Calculated properties

Ba2O8Zr3 (C2/m); r²SCAN; compression modulus 108 GPa
VMnB (P-62m); GGA-PBE; compression modulus 284 GPa
C2MoTi (P63/mmc), no spin; r²SCAN; compression modulus 317 GPa
GdLuAu2 (Fm-3m); r²SCAN; compression modulus 98 GPa
CoGe2Ir (P21/m), no spin; r²SCAN; compression modulus 168 GPa
BaRhSn (P4/nmm); r²SCAN; compression modulus 31 GPa
O6V5 (P-1); r²SCAN+U; compression modulus 170 GPa
K3O4Re (I-42m); r²SCAN+rVV10; compression modulus 40 GPa
Cu3S3Y (R-3); r²SCAN; compression modulus 84 GPa
Os4TaY (F-43m); GGA-PBE; compression modulus 249 GPa
OsSiW (Pnma); r²SCAN; compression modulus 306 GPa
SrZn2Sb2 (P-3m1); r²SCAN+rVV10; compression modulus 50 GPa
KAsO2 (Pbcm); r²SCAN+rVV10; compression modulus 30 GPa
BGa2Ir6 (Fm-3m); r²SCAN; compression modulus 286 GPa
Be3Mg2Si (P63/mmc); r²SCAN; compression modulus 85 GPa
KCrVO6 (P-1); r²SCAN+rVV10; compression modulus 33 GPa
B3Cu2S2 (I4/m); GGA-PBE; compression modulus 23 GPa
CoGa2Y (Cmcm); r²SCAN; compression modulus 101 GPa
B10Ho3Ta2 (P6/mmm); GGA-PBE; compression modulus 217 GPa
F2O11Te4 (C2/c); r²SCAN; compression modulus 129 GPa
B3CrSi3V2 (Cmcm); GGA-PBE; compression modulus 228 GPa
CuIr2Os3 (P-6m2); r²SCAN; compression modulus 342 GPa
KLi2GdAs2 (P-3m1); r²SCAN; compression modulus 35 GPa
AlLuZn (P-6m2); r²SCAN; compression modulus 82 GPa